Computed values

When SiF<sub>3</sub>* on Pt(111) is calculated with rev-vdW-DF2, the shortest interfacial Si–Pt bond, adsorbate Si to surface Pt is 2.28 Å and the r(F–Si) within the adsorbate is 1.60 Å.